[WC] trigonal Ge2Si5C [P3m1], C_Si (q = 0) (site 4 of 5), cell size N_atoms = 32: density of states within about 0.4 eV of the Fermi level = 0.102 states/eV per atom
[HSE06] rhombohedral Y8C3NSe4 [R-3m], Te_Se (site 1 of 2), 1-in-8 replacement: density of states within about 0.4 eV of the Fermi level = 0.151 states/eV per atom
[HSE06] BaBi5 [Immm]: density of states within about 0.2 eV of the Fermi level = 0.540 states/eV per atom
[PBEsol] tetragonal Cu8In [I4/mmm]: density of states within about 0.4 eV of the Fermi level = 0.313 states/eV per atom, shear modulus (Hill average) = 48.10 GPa, Young's modulus (Hill average) = 130.3 GPa, elastic constant C11 = 231.6 GPa, elastic constant C12 = 86.77 GPa, elastic constant C13 = 131.2 GPa
[r²SCAN] In4BiTe2 [I41/amd], Sb substituting for Bi, 1 in 4: lattice constant a = 9.744 Å, lattice constant c = 9.657 Å, mean distance from the doped site to its 8 nearest neighbours = 3.235 Å, change in volume per atom = -0.671 %
[r²SCAN] monoclinic Ge3SiO8 [P2/m]: lattice constant a = 4.351 Å, lattice constant b = 2.821 Å, lattice constant c = 8.720 Å, density = 5.804 g/cm³, mean distance to the nearest neighbour = 1.833 Å, β of the conventional cell = 90.36 °
[LDA] orthorhombic SrIr2In2 [Fmmm]: density of states within about 0.4 eV of the Fermi level = 0.501 states/eV per atom
[r²SCAN] Sc5CN4 [I4/m], neutral N vacancy, 30-atom cell (remark: doubtful: the average over energy may be far from the value at the Fermi level itself, and can even change the other way): density of states within about 0.4 eV of the Fermi level = 0.128 states/eV per atom
[r²SCAN+SOC] Ag5SnSe6 [C2/m], (010) surface, 11.6 Å film (remark: doubtful: it includes the strain energy of another functional's geometry): surface energy = 0.47 J/m2
[r²SCAN] Mg9AgIn2 [P4/mmm]: density of states within about 0.4 eV of the Fermi level = 0.383 states/eV per atom
[MGGAC] monoclinic Sr3LaPt8 [Cm], V_Pt (q = 0) (site 1 of 4), cell size N_atoms = 36: density of states within about 0.4 eV of the Fermi level = 0.539 states/eV per atom
[rVV10] monoclinic Bi2Sb4Se3Te6 [Cm], ultrathin sheet, 2 layers thick: cleavage energy = 0.42 J/m2
[MS1] monoclinic Fe2S3N [Pm] (remark: doubtful: it includes the strain energy of another functional's geometry): energy of formation = -0.20 eV/atom
[HSE06] Y2GaSi2, (100) slab, around 8 Å in thickness, indices relative to the ordered structure's axes: calculated band gap = 0.00 eV
[SG4] TaMoS3Se [P3m1], neutral Se-on-S antisite (site 4 of 6), 36-atom cell: density of states within about 0.4 eV of the Fermi level = 0.361 states/eV per atom
[TPSS] SrN6 [Fddd], (010) surface, 11.5 Å film: ionization energy = 5.64 eV
[r²SCAN] rhombohedral LiH3N3C3O3Cl [R3m], Br_Cl, 1-in-4 replacement: calculated widest gap near the Fermi level = 5.084 eV, calculated gap between filled and empty levels = 5.084 eV
[HSE06] trigonal CoPd [P-3m1], (10-10) facet, slab thickness = 4.6 Å: density of states within about 0.2 eV of the Fermi level = 0.344 states/eV per atom, spin polarisation near the Fermi level = -30.58 %, largest spin moment on one atom = 2.275 μB
[r²SCAN] orthorhombic Sr6IrRh [Amm2]: density of states within about 0.4 eV of the Fermi level = 0.576 states/eV per atom
[vdW-DF3-opt1] Cu3SbSe4 [I-42m], Ta substituting for Sb, 1 in 4: density of states within about 0.4 eV of the Fermi level = 0.363 states/eV per atom
[HSE06] orthorhombic TiV3 [Cmcm], (110) facet, slab thickness = 9.9 Å: work function = 3.41 eV
[HLE16] trigonal CsKNaP [P-3m1]: mean electron mass = 0.31 m_e
[r²SCAN] monoclinic La2Cr2C3 [C2/m], Mo_Cr, 1-in-8 replacement: lattice constant a = 10.45 Å, lattice constant b = 3.592 Å, lattice constant c = 5.929 Å, mean distance from the doped site to its 4 nearest neighbours = 2.055 Å, change in volume per atom = 1.437 %
[HSE06] tetragonal Zr8Au [I4/mmm], (100) facet, slab thickness = 14.3 Å: density of states within about 0.2 eV of the Fermi level = 0.862 states/eV per atom